First-principles data

Crystal	Space group	Theory	Remark	Energy of mixing from Ba4Zn3Al and Ba4Ag3Al in the Pmm2 structure [meV/atom]
Ba4Zn2AgAl	Pmm2	PBEsol	doubtful: the cell and its end members may not have kept one structure	3.852